Simulation summary

According to optB88-vdW//rev-vdW-DF2, N2 adsorbed on Mo(111) (remark: the same calculation in rev-vdW-DF2 missed its lab check) has an adsorption energy, with more negative values meaning stronger binding of -1.26 eV and an energy of formation from NH3(g) and H2(g) of 0.29 eV.
According to HSE06, a nearest-neighbor H(i)–As(Si) pair in alpha-quartz SiO2 (space group P3221) (charge -1, spin 1/2, about C1 symmetry, nucleus: O with 1 Si at 1.60 Å and 1 As at 1.87 Å, 1.87 Å from the atom with the most spin) (remark: this charge is never the stable one) has a ¹⁷O principal hyperfine coupling constant (smallest in magnitude) of 3.62 MHz, a ¹⁷O principal hyperfine coupling constant (middle by magnitude) of 4.54 MHz, a ¹⁷O principal hyperfine coupling constant (largest in magnitude) of -13.1 MHz and an A_iso^core(¹⁷O) of 3.71 MHz.
At the ωB97X-D3(BJ) level, gaseous TiHCl3 shows a net dipole moment of 0.00 D.
At the r2SCAN with a full core hole level, an O atom (neighbours Ga at 1.83 Å (which has 4 O), Zn at 1.96 Å (4 O), In at 2.24 Å (6 O)) in amorphous InGaZnO_x (In/Ga/Zn molar ratio 1/3/6) (defect-free, quenched sample 4, rearranged to a lower form, 1 eV broadening, energy scale calibrated to ZnO's measured peak) (remark: such values missed their lab check; a learned potential made the glass) shows an O K-edge onset energy (σ = 0.25 Mb) of 531.68 eV, an O K-edge XAS centroid (528–548 eV) of 538.66 eV, an oxygen K-edge absorption peak energy (1st of 4 peaks) of 532.9 eV, an absorption peak position E_peak at the O K edge (peak 2 of 4) of 539.2 eV, an O K-edge XANES peak position (peak 3 of 4) of 545.2 eV and an oxygen K-edge absorption peak energy (4th of 4 peaks) of 547.3 eV.
According to r2SCAN on r2SCAN+rVV10 geometries, an N atom (in C6H18HfN3; bonded to 2 C and Hf) of the adsorbed product of the step Hf(NMe2)4 → Hf(NMe2)3* + NMe2* on clean wurtzite ZnO(10-10) (coverage 0.75 per nm²) (remark: the product may have lower forms) has a N Bader charge (ground state) of -1.29 e, a final-state Bader charge of N, including the core-hole charge of -1.20 e and a gain in QTAIM electron population of the adsorbate due to the core hole (exaggerates the charge transfer) of 0.26.
At the HSE06 level, a nearest-neighbor N(O)–F(O) pair in B1 MgO (in its lowest form at each charge) (remark: the pair may not be bound; the supercell may bias an open shell's anisotropy; not checked against measurements) shows a change in defect formation energy at -1.5% volumetric strain under hydrostatic deformation, charge state +2, Fermi level at the VBM of 121 meV, a change in defect formation energy at +1.5% volumetric strain under hydrostatic deformation, charge state +2, Fermi level at the VBM of -120 meV, a formation energy relative to the unstrained crystal at -2% biaxial strain in the (001) plane, most stable orientation, defect charge +2, Fermi energy at the valence band edge of 290 meV, a formation energy relative to the unstrained crystal at +2% biaxial strain in the (001) plane, most stable orientation, defect charge +2, Fermi energy at the valence band edge of -186 meV, a formation enthalpy change of the defect in charge state +2 with uniaxial loading along [110] to -1% strain, preferred orientation, Fermi energy at the valence-band edge of 81 meV and a formation enthalpy change of the defect in charge state +2 with uniaxial loading along [110] to +1% strain, preferred orientation, Fermi energy at the valence-band edge of 20 meV.
According to r2SCAN-D4//ωB97X-D3(BJ), the gas-phase dissociative electron attachment e⁻ + Rh(acac)(C2H4)2 → Rh(C2H4)2⁻ + acac (acac: acetylacetonato) (remark: not checked against measurements) has a thermochemical reaction threshold ΔE(0 K) of 2.74 eV.
At the harmonic transition-state theory on RPBE//rev-vdW-DF2 level, the reaction Al(C2H5)F2* → Al(C2H5)F* + F* on Al/Co-terminated CoAl(110) shows a log₁₀ of the forward rate constant kf (s⁻¹) at 200 °C of 6.3, a log₁₀ of the forward rate constant kf (s⁻¹) at 300 °C of 7.5, a log₁₀ of the forward rate constant kf (s⁻¹) at 400 °C of 8.3, a log10(k_rev/s⁻¹) at 300 °C, per site at unit coverages of 11.9 and a log10 of the reaction probability per gas-surface collision at 300 °C of -2.9.
According to PBEsol, Hf0.5Zr0.5O2 in the antipolar Pbca structure with a cation-site Ce doping level of 6.25% (clamped to the polar phase's (111) plane at +3% biaxial strain, in its own lowest orientation, one quasi-random Hf15Zr15Ce2O64 cell) (remark: not checked against measurements) has a short lattice constant of the pseudocubic cell of 5.115 Å, an intermediate-length cell edge in the pseudocubic setting of 5.137 Å and a largest pseudocubic lattice parameter of 5.310 Å.
According to PBE0-D3(BJ) on r2SCAN+rVV10 geometries, one Kr atom in F-doped silicon oxide (SiOF) with 7 at.% F (amorphous Si36F8O68 model) (at one cell's bottleneck, in a ring of 7 Si and 7 O atoms, centred 2.02 Å from the nearest atom of the undisturbed glass, closest contact Kr to O 2.79 Å) (remark: not checked against measurements; the glass is a bond-switching model) has a permeation energy barrier ΔE_perm (top of the easiest pathway through the glass, with the free gas as zero) of 1.31 eV and an activation energy for diffusion, from the most stable site to the top of the easiest path through the glass of 1.59 eV.
According to r2SCAN+rVV10, a surface Hf atom (bonded to 6 O, and to F of the adsorbate; 1.4 Å below the adsorbate-free surface's top heavy atom; one of 2 alike) beside reacted WF6 (split into F5W (on Hf and O) and F (on Hf)) on bare monoclinic-phase HfO2 (-111) substrate (coverage 0.76 per nm²) (remark: other products may be lower) has a minimum Hf–O bond length of 2.07 Å, a maximum bond distance r_max(Hf–O) of 2.20 Å and a substrate–adsorbate bond distance d(Hf–F) of 2.20 Å.
According to RPBE + dilute-defect thermodynamics with r2SCAN vibrations, W(Si) in W5Si3 (space group I4/mcm) (site of multiplicity 8 and symmetry m.2m) (remark: not checked against measurements) has a log10 ceq (per lattice site) at 400 °C, stoichiometric composition of -4.0, a log₁₀ of the thermal-equilibrium defect concentration per lattice site at 400 °C for an 0.2 at.% Si excess of -7.4 and a log₁₀ of the thermal-equilibrium defect concentration per lattice site at 400 °C for an 0.2 at.% W excess of -2.7.